First-principles data

Crystal  Case  Method  Remark  Result
chlorine-passivated Si0.5Ge0.5(100)-2×1 surface with a single Cl bonded to every dimer atom  etch step H(g) → H (on the site's neighbour Si), with the surface's Si-Si parted (the first reaction of H• near the Ge-Si back bond of (*Ge)(*Si)(*SiCl)GeCl), near the site: one Si that starts bonded to Si at 2.35, Si at 2.37, Si at 2.38 and Ge at 2.41 Å, 1.22 nm² cell  r²SCAN+rVV10  one random arrangement of the alloy  zero-point energy term in the adsorption energy of the pre-reaction complex 0.03 eV; zero-point energy difference, product minus isolated reactants 0.19 eV
α-quartz SiO2(0001) hydroxylated with 9.7 geminal silanols per square nanometre  reaction O-H* + Si2Cl6 → O-Si(SiCl3)Cl2* + HCl (first ligand exchange; SiCl3 = trichlorosilyl), 1.44 nm² surface cell  r²SCAN+rVV10  -  ZPE shift of the initial-state adsorption energy (before reaction) 0.01 eV; zero-point correction to ΔE_rxn, from the separated reactants to the separated products -0.12 eV
LiF(100)  ligand transfer F* + BF2Cl → Cl* + BF3, which hands Cl to a top Li atom (originally bonded to 5 F), 1.18 nm² cell  r²SCAN+rVV10  -  zero-point energy change upon adsorption prior to reaction 0.01 eV
hydroxylated wurtzite ZnO(0001), with 5.6 bridging OH per nm²  reaction O-H* + InCp → O-In* + CpH (first ligand exchange), 1.08 nm² cell  r²SCAN+rVV10  a bond of the adsorbed molecule has already changed; the polar slab has an unscreened field  ZPE shift of the initial-state adsorption energy (before reaction) 0.02 eV
amorphous HfO2 (6.7 F nm⁻²)  etch step *HfF4 + HF(g) → *HfF4-F + H (on 1 O), where F is shared with Hf (HF splitting its H-F bond), initial first coordination shell of one Hf: O at 1.96, 2.03, 2.03 Å and F at 2.16, 2.18, 2.25, 2.43 Å, in-plane cell area 1.19 nm²  r²SCAN+rVV10  one patch of a glass that a learned potential made; one site of one small amorphous model; the surface is metastable, as it has a lower form  zero-point energy change upon adsorption prior to reaction 0.07 eV
hydroxylated monoclinic ZrO2(001), with 7.5 bridging OH per nm²  reaction O-Ta(NMe2)4* + H2O → O-Ta(NMe2)3(OH)* + HNMe2 (co-reactant's ligand exchange; following O-H* + Ta(NMe2)5 → O-Ta(NMe2)4* + HNMe2; the grafted Ta is bonded to two O of the surface), 1.07 nm² cell  r²SCAN+rVV10  -  ZPE(adsorbed pre-reaction complex) − ZPE(separated reactants) 0.11 eV; zero-point vibrational energy (ZPVE) correction to the energy of reaction, from separated reactants to separated products 0.02 eV
bare GaSb(110)  reaction CCl4(g) → CCl3* + Cl* (dissociative adsorption; CCl3 goes to the Sb atom and Cl to the Ga atom) at two bonded surface atoms (bare Ga and bare Sb), 1.58 nm² surface cell  r²SCAN+rVV10  -  ZPE shift of the initial-state adsorption energy (before reaction) 0.01 eV; zero-point vibrational contribution to the energy of reaction, with the separated reactants as the zero of energy and the product as the final state 0.00 eV
bare InP(110)  reaction AsH2C(CH3)3(g) → AsH2* + C(CH3)3* (dissociative adsorption; AsH2 goes to the In atom and C(CH3)3 to the P atom) at two bonded surface atoms (bare In and bare P), 1.47 nm² surface cell  r²SCAN+rVV10  -  ZPE shift of the initial-state adsorption energy (before reaction) 0.01 eV; zero-point vibrational contribution to the energy of reaction, with the separated reactants as the zero of energy and the product as the final state -0.02 eV
hydroxylated α-Al2O3(0001), with 15.3 bridging OH per nm²  reaction O-AlEt2* + OH → O-AlEt(OH)* + Et (ligand's substitution by a radical; following O-H* + AlEt3 → O-AlEt2* + C2H6; the grafted Al is bonded to one O and one OH of the surface), 1.37 nm² cell  r²SCAN+rVV10  an electron probably moves on adsorption; the surface has already gained unpaired spins  ZPE shift of the initial-state adsorption energy (before reaction) 0.10 eV
(111) surface of germanium with one H atop every top-layer Ge atom  etch step Br2(g) → Br (on a further Ge and a further Ge) + Br (on a further H), with the surface's Ge-Ge and Ge-H parted, which frees HBr (the first reaction of Br2 near the Ge-Ge back bond of (*Ge)GeBr3; once the site has reacted with 2 HBr), 1.25 nm² surface cell  r²SCAN+rVV10  -  zero-point energy change upon adsorption prior to reaction 0.01 eV; difference in zero-point vibrational energy between the product and the separated reactants 0.02 eV
hydroxylated β-Ga2O3(010), with 5.8 terminal OH and 5.8 bridging OH per nm²  etch step *Ga + *OH + HBr(g) → *Ga-Br + H2O(g) (HBr turning OH into H2O), 1.37 nm² cell  r²SCAN+rVV10  -  zero-point energy term in the adsorption energy of the pre-reaction complex 0.05 eV; change in zero-point energy from isolated reactants to isolated products 0.04 eV
InF3(01-12)  ligand transfer F* + SiHCl(CH3)2 → H* + SiFCl(CH3)2, which hands H to a top In atom (originally bonded to 6 F), 1.17 nm² cell  r²SCAN+rVV10  -  zero-point energy change upon adsorption prior to reaction 0.02 eV
bare rutile SnO2(110)  ligand transfer O* + NbF5 → O-NbF4* + F*, which hands F to a top Sn atom (originally bonded to 5 O), 1.29 nm² cell  r²SCAN+rVV10  sensitive to the slab's thickness  zero-point energy change upon adsorption prior to reaction 0.05 eV
otherwise H-covered 4H-SiC(0001)  reaction H(g) + SiH3* → SiH2* + H2(g) (abstraction by a radical) at a surface Si atom, a neighbouring Si bears H, 0.98 nm² cell  r²SCAN+rVV10  -  ZPE shift of the initial-state adsorption energy (before reaction) 0.00 eV; zero-point correction to ΔE_rxn, from the separated reactants to the separated products 0.01 eV
Si3N4 (amorphous, surface NH2: 4.3 nm⁻², surface NH: 4.3 nm⁻²)  etch step (*N)2(*NH)Si(NH2) + HF(g) → (*N)(*NH)SiF(NH2) + *NH (HF breaking the Si-N back bond (to *N), with a neighbouring group of the surface as the proton's relay), reacting Si initially has N nearest neighbors at 1.71, 1.71, 1.81 and 1.85 Å and loses its bond to the one at 1.85 Å, 1.16 nm² cell  r²SCAN+rVV10  a proton is already shared or passed in the adsorbed state; one patch of a glass that a learned potential made; one site of one small amorphous model; the surface is metastable, as it has a lower form  zero-point energy term in the adsorption energy of the pre-reaction complex 0.12 eV
Si(110):H (1 H per top Si)  etch step (*Si)(*SiH)2Si• + CF3I(g) → (*Si)(*SiH)2SiI + CF3(g) (the dangling bond taking I from CF3I), 1.25 nm² surface cell  r²SCAN+rVV10  -  zero-point energy term in the adsorption energy of the pre-reaction complex 0 eV; change in zero-point energy from isolated reactants to isolated products -0.02 eV
H-covered AlN(0001)-2×2 with N adatoms  reaction B(C2H5)3(g) + H* → B(C2H5)2* + C2H6(g) (exchange with a surface group; the molecule's C atom bonds to the surface group's H atom, and the rest of the molecule stays on the surface) at a surface N adatom, 1.00 nm² supercell  r²SCAN+rVV10  includes a rearrangement of the surface  ZPE(adsorbed pre-reaction complex) − ZPE(separated reactants) 0.03 eV
pristine anatase TiO2(101)  etch step SF4(g) → F (on 1 Ti) + SF3 (on 1 O) (SF4 breaking its S-F bond), 1.16 nm² surface cell  r²SCAN+rVV10  the adsorbed state has already changed a bond  zero-point energy term in the adsorption energy of the pre-reaction complex 0.02 eV